Computed values

- an O vacancy holding two H in amorphous InGaZnO4 (cooled at 270 K/ps): DD-PBE0 (remark: a learned potential made the glass; not checked against measurements; a larger cell would probably lower r2SCAN's barrier at some sites) standard deviation over sites of the lowest single-hop barrier (charge 0, from two H on metals to H2) 0.23 eV